First-principles data

Task: estimate the r2SCAN result for Ni<sub>3</sub>Ge (Pmmn, No. 59).
Answer: computed bandgap energy 0.0 eV

Q: What does HSE06 give for Ca<sub>2</sub>NiTiO<sub>5</sub> (P2<sub>1</sub>/m, No. 11)?
A: The computed bandgap energy is 3.4 eV.

Q: What does DD-r²SCANH give for CaV<sub>4</sub>O<sub>11</sub> (Cmcm, No. 63)?
A: The computed bandgap energy is 4.9 eV.

Task: estimate the HSE06 result for CaCoTi<sub>2</sub>O<sub>6</sub> (P4<sub>2</sub>/nmc, No. 137).
Answer: computed bandgap energy 3.0 eV

Q: What does r²SCAN+rVV10 give for BaPdP<sub>2</sub>O<sub>7</sub> (Pnma, No. 62)?
A: The computed bandgap energy is 1.1 eV.

Q: What does HSE06 give for SnTa2O6 (C2/c)?
A: The computed bandgap energy is 3.1 eV.

Q: What does HSE06 give for BeGeS<sub>2</sub>Cl<sub>2</sub> (I4<sub>1</sub>/a, No. 88)?
A: The computed bandgap energy is 4.1 eV.

Q: What does r²SCAN+rVV10 give for BaPbV<sub>2</sub>O<sub>7</sub> (Pc, No. 7)?
A: The computed bandgap energy is 3.4 eV.

Task: estimate the DD-r²SCANH with spin-orbit coupling result for indium monoxide (I4/mmm, No. 139).
Answer: computed bandgap energy 2.3 eV

Task: estimate the B3LYP result for Li<sub>2</sub>ZnAl<sub>2</sub>(CN<sub>2</sub>)<sub>5</sub> (C222, No. 21).
Answer: computed bandgap energy 5.4 eV

Q: What does HSE06 give for PbSe<sub>4</sub> (P2<sub>1</sub>2<sub>1</sub>2<sub>1</sub>, No. 19)?
A: The computed bandgap energy is 1.7 eV.

Q: What does HSE06 give for SbAsTe<sub>3</sub> (C2/m, No. 12)?
A: The computed bandgap energy is 0.5 eV.

Task: estimate the HSE06 result for Zn<sub>2</sub>SbAs (P2<sub>1</sub>2<sub>1</sub>2<sub>1</sub>, No. 19).
Answer: computed bandgap energy 0.6 eV

Task: estimate the HSE06 result for Au<sub>3</sub>Sn<sub>2</sub>Ge<sub>3</sub>As<sub>6</sub> (I-43m, No. 217).
Answer: computed bandgap energy 0.3 eV

Q: What does r2SCAN give for ReOs<sub>2</sub>Al<sub>3</sub>Ge<sub>2</sub> (P4/mmm, No. 123)?
A: The computed bandgap energy is 0.0 eV.

Task: estimate the HSE06 result for Rb2Li2Mg3H3F7 (Immm).
Answer: computed bandgap energy 7.3 eV